First-principles data

* Ca$_{2}$Ga$_{2}$O$_{5}$ (Ima2): DFT (PBEsol) calculated lowest direct band-gap energy E$_{dir}$ 2.318 eV
* C$_{4}$H$_{4}$Br$_{2}$HgN$_{2}$ (C2/c): DFT-LDA calculated E$_{g}$ 1.75 eV
* ScAg3As2O8 (C2/m), +0.8% biaxial strain in the (100) plane: v2-sregTM (remark: doubtful) m$_{h}$* (harmonic average over directions) 3.736 mₑ
* Ca4RuO6 (R-3c), -0.8% uniaxial strain along [0001]: r2SCAN meta-GGA highest spin magnetic moment among all atomic sites 1.488 Bohr magnetons, strain energy E$_{s}$ 0.657 meV atom⁻¹, uniaxial tensile stress (negative in compression) -1.933 GPa